[r2SCAN] Cd3SnS4 (I-42m): E_form = -0.63 eV per atom
[r2SCAN] Ag2Al2TeS3 (C2): E_form = -0.78 eV per atom
[r2SCAN] AuGaO2 (R-3m): E_form = -1.33 eV per atom
[optB88-vdW] Ca4PBr5 (C2/m) (remark: doubtful: it includes the strain energy of another functional's geometry): E_form = -2.20 eV per atom
[HSE06] YScAg4 (C2/m): E_form = -0.32 eV per atom
[LDA] Co7Ga (Fm-3m) (remark: doubtful: it includes the strain energy of another functional's geometry): E_form = 0.02 eV per atom
[HSE06] CsYIn2BrCl5 (P1): E_form = -1.76 eV per atom
[PBEsol] CsCa4P2As (P4/mmm): E_form = -0.89 eV per atom
[LAK] cubic Ni4N: E_form = 0.10 eV per atom
[r²SCAN+rVV10] ordered Cd0.4Zn0.6S0.4Se0.6 (R3m): E_form = -0.82 eV per atom
[r²SCAN+rVV10] ordered Sr0.5Ca0.5HfO3 (Pmc21) (remark: doubtful: it includes the strain energy of another functional's geometry): E_form = -3.71 eV per atom
[HSE06] IrNi (R-3m) (remark: doubtful: it includes the strain energy of another functional's geometry): E_form = 0.10 eV per atom
[PET-OMAD-S (machine-learned potential)] Mo2SnC (P-6m2): E_form = 0.05 eV per atom
[PET-OMat-S+D3(BJ) (machine-learned potential)] K4H4TeSSe2 (Cm): E_form = -0.72 eV per atom
[r2SCAN] BaGaGe (P-6m2): E_form = -0.64 eV per atom
[HSE06] YHfInAl (P4mm): E_form = -0.38 eV per atom